Calculated properties

Ag₂SnGeTe₄ (space group No. 42), neutral missing Te atom (site 1 of 2), 32-atom host supercell, chemical potentials taken from the elemental phases | PBEsol | formation enthalpy 0.3 eV
Cs₂UO₄ (space group No. 139), (100) facet, 8.7 Å slab | HSE06 | calculated band gap 3.3 eV
Hf₂Pd₂Au, slab cut parallel to the (001) plane, film thickness ~10 Å, plane indexed on the ordered lattice, Ag replacing the outermost Au atoms | PBEsol | DOS within ~0.2 eV of EF 0.786 states/eV per atom
ordered Sn₀.₁₂₅Ge₀.₆₂₅Si₀.₂₅ (space group No. 25) | PBEsol | DOS within ~0.4 eV of EF 0.041 states/eV per atom
Al₃BN₂P₂ (space group No. 115), neutral missing B atom, 64 atoms/cell | HSE06 | calculated largest energy gap near the Fermi level 0.610 eV | calculated E_gap (HOMO-LUMO) 0.000 eV
pyrochlore La₂Ir₂O₇ | HSE06 | DOS within ~0.4 eV of EF 0.321 states/eV per atom
NbS2 (space group P-6m2), sheet, 3 layers | HSEsol | work function Φ 6.4 eV
K₂VBr₆ (space group No. 12), (001) facet, 11.8 Å slab | r²SCAN | largest local magnetic moment (spin contribution) 1.082 Bohr magnetons
FePt₁₂In₃ (space group No. 123), neutral Fe antisite on the Pt site (site 4 of 5), 32 atoms/cell | r²SCAN | DOS within ~0.4 eV of EF 0.595 states/eV per atom | spin polarization near the Fermi level -4.36 % | M_tot per cell 13.36 Bohr magnetons | largest local magnetic moment (spin contribution) 3.569 Bohr magnetons
Ta₂MoSi₂C₅ (space group No. 156) | PBEsol | DOS within ~0.4 eV of EF 0.435 states/eV per atom | G_VRH 81.04 GPa | Hill Young's modulus EH 215.9 GPa | stiffness matrix element C11 353.2 GPa | stiffness matrix element C12 135.5 GPa | stiffness matrix element C13 147.9 GPa
B1 InAs, P replacing As, 1-in-16 replacement | r²SCAN | ΔE_sub 0.1 eV
HfSe₃, I replacing Se (3-fold site) in a sheet, 1-in-48 replacement | HSE06 (remark: doubtful: it includes the strain energy of another functional's geometry) | ΔE_sub 0.8 eV
Pt₂AuTe₃ (space group No. 164), (0001) facet, 10.2 Å slab | PBEsol | work function Φ 4.9 eV
Y₂LuScS₆ (space group No. 12) | PET-OMat-S (machine-learned potential) | enthalpy of formation -2.0 eV per atom
Sc₅IrNi₄ (space group No. 123), (110) facet, 6.6 Å slab | PBEsol (remark: doubtful) | DOS within ~0.2 eV of EF 0.745 states/eV per atom
SrFeCoSi₂ (space group No. 119) | BLYP | DOS within ~0.2 eV of EF 0.601 states/eV per atom